Q: What does transition-state theory on r2SCAN+rVV10 give for the reaction [C4H9S]* + CCTBA → [C4H9S]Co2(CO)5(C6H10)* + CO (CCTBA = dicobalt hexacarbonyl tert-butylacetylene) at a full inhibitor layer of butanethiol (bound by BuSH → C4H9S* + ½ H2; 5.6 per nm²), less one molecule per cell, on clean (100) surface of TiN (1.78 nm² cell, gas at 10 Pa) (remark: not checked against measurements; a structure isn't fully relaxed; from a constrained structure, not a true saddle; the reference layer relaxed to a lower form; with estimated vibrations)?
A: The base-10 logarithm of the reactive sticking coefficient, 250 °C is -45.4.

Task: estimate the transition-state theory on r2SCAN+rVV10 result for the reaction [C4H9S]* + MoCl5 → Cl* + [C4H9S]MoCl4 at a full inhibitor layer of butanethiol (bound by BuSH → C4H9S* + ½ H2; 6.1 per nm²) on clean W(110) (1.48 nm² cell, gas at 10 Pa) (remark: not checked against measurements; each molecule is taken to wait as the bound ion; from a constrained structure, not a true saddle; the top may be a constrained point on the way into the layer; with estimated vibrations).
Answer: base-10 logarithm of the reactive sticking coefficient, 400 °C -14.2

Task: estimate the transition-state theory on r2SCAN+rVV10 result for the reaction MoO2Br2 → MoO2Br* + Br* at a full inhibitor layer of butanethiol (bound by BuSH → C4H9S* + ½ H2; 5.9 per nm²) on bare Mo(110) (1.54 nm² cell, gas at 10 Pa) (remark: not checked against measurements; from a constrained structure, not a true saddle; the inhibitors move aside, over an unknown barrier; the top may be a constrained point on the way into the layer; with estimated vibrations).
Answer: base-10 logarithm of the reactive sticking coefficient, 400 °C -13.6

Task: estimate the transition-state theory on rev-vdW-DF2//r2SCAN+rVV10 result for the reaction MoO2Cl2 → MoO2Cl* + Cl* at a full inhibitor layer of (dimethylamino)trimethylsilane (bound by SiMe3(NMe2) → SiC3H9* + C2H6N*; 1.1 per nm²), less one molecule per cell, on Ru(0001)-(2×2)-O (0.25 ML, hcp sites) (1.76 nm² cell, gas at 10 Pa) (remark: not checked against measurements; an upper limit; with estimated vibrations).
Answer: base-10 logarithm of the reactive sticking coefficient, 400 °C 0.0

Task: estimate the transition-state theory on rev-vdW-DF2//r2SCAN+rVV10 result for the reaction C5H7O2* + H2O → Hacac + OH* at a full inhibitor layer of acetylacetone (enol) (bound by Hacac → C5H7O2* + H*; 2.6 per nm²) on clean C54-TiSi<sub>2</sub>(001) (1.57 nm² cell, gas at 10 Pa) (remark: r2SCAN+rVV10 missed its lab check on layers' densities and losses; the slab has a lower form).
Answer: base-10 logarithm of the reactive sticking coefficient, 250 °C -10.4

Task: estimate the transition-state theory on r2SCAN+rVV10 result for the reaction N-H* + SiHCl3 → N-SiHCl2* + HCl on amorphous Si3N4 with 4.3 NH2 and 4.3 NH per nm² (1.16 nm² cell, gas at 10 Pa) (remark: this method missed its lab check on sticking probabilities; a lower path may exist; an adduct forms first, over the path's highest saddle; its edge-sharing tetrahedra may be unusually reactive; one patch of a glass that a learned potential made; the slab has a lower form).
Answer: base-10 logarithm of the reactive sticking coefficient, 250 °C -3.8

Task: estimate the transition-state theory on ωB97M-V//r2SCAN+rVV10 result for the reaction Hf(OtBu)4 → Hf(OtBu)3* + OtBu* (Hf(OtBu)4 = tetrakis(tert-butoxo)hafnium) on bare a-Al<sub>2</sub>O<sub>3</sub> (1.11 nm² cell, gas at 10 Pa) (remark: r2SCAN+rVV10 missed its lab check on sticking probabilities; an upper limit; no saddle was found; one patch of a glass that a learned potential made).
Answer: base-10 logarithm of the reactive sticking coefficient, 250 °C 0.0

Q: What does transition-state theory on HSE06-D3(BJ)//r2SCAN+rVV10 give for the reaction MoF6 → MoF5* + F* on bare a-HfO<sub>2</sub> (1.19 nm² cell, gas at 10 Pa) (remark: r2SCAN+rVV10 missed its lab check on sticking probabilities; a higher saddle may lie on the way; a lower, reacted state exists; an upper limit; no saddle was found; one patch of a glass that a learned potential made)?
A: The base-10 logarithm of the reactive sticking coefficient, 250 °C is 0.0.